[r2SCAN] AlN, substitutional Ta impurity at the Al site, net charge: +1, unpaired electrons: 1: distance from Ta to N (the 2 nearest N) = 1.97 Å, distance from Ta to N (the 3rd nearest N) = 2.03 Å, distance from Ta to N (the 4th nearest N) = 2.08 Å